Computed values

[HSE06 hybrid DFT] interstitial H near the interface of ZrO2/SiO2 on Si(001), 4.9 Å into the amorphous ZrO2 from interface 2, the first interface of SiO2 with ZrO2, bonded to 1 O at charge +1, bonded to 3 Zr at charge -1 (remark: one site in one model; this method missed its lab check; includes rebonding): mass-weighted displacement ΔQ between charge states +1 and -1 = 7.6 amu^½ Å
[r2SCAN with a full core hole] melt-quenched amorphous InGaZnO₄ (quench rate 270 K/ps), O atom (neighbours Ga at 1.90 Å (which has 4 O), Ga at 1.91 Å (4 O), Zn at 2.11 Å (5 O), In at 2.27 Å (5 O)), quenched sample no. 7, free of defects, convolved with a 1 eV broadening function, energies calibrated on the observed peak of ZnO (remark: not checked against measurements; a learned potential made the glass): X-ray absorption cross-section σ at O K-edge peak 1 of 3 = 1.00 Mb, O K-edge XAS peak cross-section (peak 2 of 3) = 1.09 Mb, O K-edge XAS peak height (absolute cross section, 3rd of 3 peaks) = 0.98 Mb
[RPBE on r2SCAN geometries] tetragonal TiAl₃ in I4/mmm, rhodium diffusion via vacancies, starting from an Rh_Al–V_Al pair, whose minimum-energy arrangement puts Rh on the Ti sublattice (remark: not checked against measurements; the host rearranges differently round the pair and the lone vacancy): binding energy of the solute–vacancy pair (positive values mean binding) = 0.53 eV
[r2SCAN with HSE06 band edges] ZrSiO4 in I41/amd, interstitial P (remark: a lower state may be missing): zero-phonon line for hole capture in charge state -1 = 3.80 eV, Franck–Condon relaxation energy on hole trapping by the -1 charge state = 1.17 eV, mean phonon energy of the q → q + 1 hole-capture transition with q = -1 = 65 meV, lower bound on the Huang–Rhys factor S for hole capture in charge state -1 = 17.9, classical NMP hole-capture barrier (initial charge state -1) = 1.49 eV, emission FWHM at 300 K for hole capture in charge state -1 = 0.70 eV
[r2SCAN ΔSCF] Ge-I, silicon–indium defect pair (Si_Ge–In_Ge), at the measured lattice, charge -1, atom: In with 1 Si at 2.52 Å and 3 Ge at 2.56 Å, part of the defect (remark: such values missed their lab check, which had only other elements; one k-point can split like atoms by about 0.3 eV): In 3d BE shift referenced to the indium-on-germanium defect with charge -1 = -0.01 eV, In 3d initial-state CLS vs. In_Ge (q = -1) = 0.00 eV, final-state relaxation contribution to the In 3d BE shift (reference: In on the Ge sublattice at charge -1) = -0.01 eV
[r2SCAN meta-GGA] hexagonal BN, beryllium–aluminum defect pair (Be_B–Al_B), using measured cell parameters, net charge -1: net atomic charge from Bader analysis for one B atom 3.8 Å from the center of the defect = 2.22 e
[HSE06 on r2SCAN geometries] cubic Si in Fd3̄m, Pt interstitial at the Lomer dislocation, Burgers vector 1/2⟨110⟩, line along ⟨110⟩, glide plane (001), core structure: 5/7 ring, one defect per 15.4 Å of line (remark: not checked against measurements; the crystal between the cell's cores is strongly sheared): most stable charge state at the dislocation core with the Fermi level at mid-gap = 0.00 e, most stable charge state in the bulk with the Fermi level at mid-gap = 0.00 e
[HISS] interstitial H near the interface of HfO2 on GaN(0001), 3.9 Å into the amorphous HfO2 from interface 1, the Ga face, (0001), of GaN against HfO2, bonded to 1 O at charge +1, bonded to 3 Hf at charge -1 (remark: one site in one model; shallow levels aren't counted; includes a wider rearrangement of the stack): charge state stable throughout the band gap of GaN = 1 e